crystal & symmetry & theory & volume [Å³/atom] \\
\hline
InAlP$_2$ & P-4m2 & MACE-MPA-0 (machine-learned potential) & 23.5 \\
La$_3$PbC & Pm-3m & SCAN & 28.6 \\